1. initially bare Al(111), after adsorbing 14.5 N per nm², reaction N(g) → N(surface), 0.83 nm² cell: r2SCAN+rVV10 (remark: this method missed its lab check; a rebuilt layer, which a real surface needn't reach) average ΔE of reaction over the coverage range from zero to the present coverage -7.02 eV
2. initially bare Si(100), with buckled dimers (p(2×2)), after adsorbing 3.4 F per nm², reaction F(g) → F(surface), 1.18 nm² cell: r2SCAN+rVV10 (remark: this method missed its lab check on metals) average ΔE of reaction over the coverage range from zero to the present coverage -5.73 eV
3. initially bare Pt(111), after adsorbing 15.0 H per nm², reaction H(g) → H(surface), 0.80 nm² cell: RPBE//r2SCAN+rVV10 (remark: r2SCAN+rVV10 missed its lab check; a rebuilt layer, which a real surface needn't reach; r2SCAN+rVV10's magnetism here may be an artefact) average ΔE of reaction over the coverage range from zero to the present coverage -2.55 eV
4. initially bare Mo(110), after adsorbing 4.8 F per nm², reaction F(g) → F(surface), 0.84 nm² cell: r2SCAN+rVV10 (remark: this method missed its lab check) average ΔE of reaction over the coverage range from zero to the present coverage -5.22 eV